compound; method; nearest-neighbor Ir distance at the saddle point of the minimum-barrier hop [Å]; adatom z coordinate at the saddle point of the easiest hop, with the clean surface's topmost atom at z = 0 [Å]; Bader charge at the transition state of the lowest-barrier hop [e]; abs(ms) of the adatom from Hirshfeld partitioning, saddle point of the lowest-barrier hop [μ_B]
Mo/Ir(100) (single adatom); r2SCAN+rVV10; 2.27; 1.77; 0.81; 1.15